Calculated properties

Within MS-PBEl, MgB4 in Pnma is found to have a CBM effective mass of 0.45 m_e. GaLi3N2 in Ia-3 (-1% biaxial strain in the (110) plane) was studied in r2SCAN, where its CBM effective mass equals 0.35 m_e. C7H5NS5 in P-1 (-1% uniaxial strain along [100]) was studied in r²SCAN+D4, where its CBM effective mass equals 1.66 m_e. Within LDA, NO2 in P-1 (at 6 GPa) (remark: doubtful) is found to have a CBM effective mass of 1.90 m_e. Within LDA, C9H3BCl4F2N2 in P-1 (remark: doubtful) is found to have a CBM effective mass of 3.53 m_e. Within PBEsol, Bi2BaS6 in P-31m (remark: doubtful: the gap is so narrow that the bands may be inverted) is found to have a CBM effective mass of 0.57 m_e. Mn3BeTe4 in P-4m2 (+2.25% uniaxial strain along [110]) was studied in r2SCAN, where its CBM effective mass equals 2.40 m_e. Within LDA, C2H7N3O2 in P-1 is found to have a CBM effective mass of 3.68 m_e.